Simulation summary

Compound	Space group	Case	Method	Remark	Result
GaAs	F-43m	stretched along [111] with all other stress components relaxed to a constant 4 GPa hydrostatic pressure, stress and strain in excess of their hydrostatic values	DFT (r2SCAN)	-	volume change (at 1% tensile strain) 0.6 %; volume change (at 2.5% tensile strain) 1.5 %; volume change (at 5% tensile strain) 3.1 %; volume change (at 7.5% tensile strain) 4.7 %; volume change (at 10% tensile strain) 6.6 %; volume change (at 12.5% tensile strain) 8.4 %
the reactant complex of the gas-phase reaction Ru(chd)(CO)2 + Si(NH2)4 → RuH(NHSi(NH2)3)(chd)(CO)2	-	singlet; second reactant: a molecular model of an amino group; surface modeled: silicon nitride; chd: 1,3-cyclohexadiene	ωB97X-D3(BJ)	-	entropy at 298 K and 1 bar relative to the separated reactants -183.9 J/(mol K); total Hirshfeld charge on the first reactant's atoms -0.16 e
a-InGaZnO4	-	O atom (bonded to 1 In, 1 Ga and 1 Zn; 3.09 Å from the defect) at interstitial H (charge +1; as a hydroxyl; nearest metals Zn at 2.3 Å, Ga at 2.4 Å, Zn at 2.8 Å, In at 3.0 Å and Ga at 3.1 Å)	DFT (r2SCAN)	such values missed their lab check; a learned potential made the glass; the structure isn't a minimum in HSE06; includes a lasting rearrangement of the glass	quadrupole coupling C_Q of ¹⁷O 5.15 MHz; field-gradient asymmetry η 0.16
SiHCH2CHCH2(ads) → SiCH2CHCH2(ads) + H(ads) on CoSi(100) with mixed Co/Si termination	-	-	rev-vdW-DF2	-	Si-H distance in the transition state (breaking bond) 2.25 Å; magnitude of the transition state's imaginary frequency (rigid slab) 293 cm-1; net Bader charge on the adsorbate in the transition state 0.12 e; zero-point correction to the forward barrier -0.04 eV